Computed values

| Compound | Symmetry | Case | Theory | Remark | Substitution energy E_sub [eV] |
|---|---|---|---|---|---|
| Ti3B4 | C2/m | Cl substituting for B (9-fold site), 1 in 20 | GGA-PBEsol | - | 2.92 |
| chalcopyrite zinc tin phosphide | - | Hf at the Zn position, substitution level 1/8 | GGA-PBEsol | - | 0.87 |
| orthorhombic Y5Ni2Te (yttrium nickel telluride) | #69 | Se at the Te position, substitution level 1/4 | SOGGA | - | -0.30 |
| tetragonal Sc3Si2 (scandium silicide) | #127 | Al at the Si position, substitution level 1/12 | GGA-PBEsol | - | 1.22 |
| cubic La3Au3Sb4 (lanthanum gold antimonide) | #220 | Ag at the Au position, substitution level 1/12 | SevenNet-0 (machine-learned potential) | - | 0.62 |
| delafossite silver indium oxide | - | P at the In position, substitution level 1/7 | LDA | doubtful: it includes the strain energy of another functional's geometry | 0.78 |
| trigonal ordered TaW0.5Mo0.5S4 | #156 | vanadium at the Ta position (site 1 of 2), substitution level 1/6 | r²SCAN | doubtful: it includes the strain energy of another functional's geometry | 0.12 |
| In5P2AsSb2 | F222 | Fe substituting for In (next to 4 Sb), 1 in 15 | GGA-PBEsol | - | 1.46 |
| monoclinic In7As2Sb5 | #12 | Sn at the As position, substitution level 1/6 | GGA-PBEsol | doubtful: it relaxed to a cell whose proportions differ from the given one's by over 8% | 0.36 |
| orthorhombic Ba3SiCl2 | #71 | S at the Cl position, substitution level 1/10 | r2SCAN+D3(BJ)+SOC | doubtful: it includes the strain energy of another functional's geometry | 0.09 |
| 1T-platinum diselenide | #164 | Cd at the Pt position, substitution level 1/9 | r2SCAN+D3(BJ) | - | 0.77 |
| Fe4CoB2Si | Fmmm | Ga substituting for B, 1 in 8 | PET-OMat-S (machine-learned potential) | - | 1.99 |
| pyrite-type GeN2 | Pa-3 | C substituting for N, 1 in 16 | r²SCAN | - | 1.57 |
| stannite copper cadmium tin sulfide | #121 | Pt at the Sn position, substitution level 1/5 | vdW-DF3-opt2 | - | 1.69 |
| chalcopyrite copper gallium diselenide | - | Mo at the Ga position, substitution level 1/8 | r²SCAN | - | 2.31 |
| triclinic Sc5GeTe5 | #2 | I at the Te position (site 3 of 3), substitution level 1/15 | LDA | doubtful: it includes the strain energy of another functional's geometry | -0.05 |
| orthorhombic ordered LaAu2Ga1.5Al0.5 | #21 | Zn at the Au position (site 2 of 3), substitution level 1/12 | PET-OMat-S (machine-learned potential) | - | 0.32 |
| trigonal MgScSe2 (magnesium scandium selenide) | #164 | S at the Se position (next to 3 Mg and 3 Sc), substitution level 1/18 | GGA-PBEsol | - | -0.41 |
| trigonal ordered Cd0.875Hg0.125Se0.875Te0.125 | #156 | Li at the Cd position (site 1 of 7), substitution level 1/21 | HSE | doubtful: it includes the strain energy of another functional's geometry | 0.38 |
| monoclinic Mg2Au4Sn intermetallic | #12 | Ag at the Au position (next to 8 Au and 6 Mg), substitution level 1/24 | r²SCAN | doubtful: it includes the strain energy of another functional's geometry | 0.10 |
| ScTl2BiS4 | P2/m | Ge substituting for Bi, 1 in 4 | r2SCAN+SOC | - | 0.67 |
| rhombohedral ordered In0.25Ga0.75P0.875As0.125 | #160 | Sn at the Ga position (site 5 of 6), substitution level 1/18 | GGA-PBEsol | - | 1.47 |
| C38-type manganese aluminum germanide | - | Si at the Al position, substitution level 1/8 | r²SCAN | - | 0.82 |
| hexagonal TiW2NbSe8 (titanium tungsten niobium selenide) | #187 | Ta at the W position, substitution level 1/8 | OFR2 | doubtful: it includes the strain energy of another functional's geometry | -0.82 |
| trigonal niobium monosulfide | #156 | Li at the Nb position, substitution level 1/18 | r²SCAN | - | -1.07 |
| tetragonal ordered Ge0.125Si0.875 | #121 | Sb at the Si position (site 2 of 3), substitution level 1/28 | AM05 | doubtful: it includes the strain energy of another functional's geometry | 0.91 |
| δ-SnAu | - | Zn at the Au position, substitution level 1/16 | r2SCAN+D3(BJ)-ATM | - | 0.30 |
| Si3C2Sn | P3m1 | P substituting for C (site 2 of 4), 1 in 12 | HSE | doubtful: it includes the strain energy of another functional's geometry | -1.16 |
| tetragonal CdGa2SnAs4 (cadmium gallium tin arsenide) | #121 | Bi at the Sn position, substitution level 1/5 | r²SCAN | doubtful | 1.27 |
| monoclinic MnPtSe4 (manganese platinum selenide) | #12 | vanadium at the Mn position, substitution level 1/6 | r2SCAN+rVV10 | not the ground state | -0.13 |
| BaHf2O5 | C2/m | S substituting for O (site 5 of 8), 1 in 30 | HSE | doubtful: it includes the strain energy of another functional's geometry | 2.98 |
| wurtzite cadmium selenide | - | Sn at the Se position, substitution level 1/18 | LDA | doubtful: it includes the strain energy of another functional's geometry | 3.27 |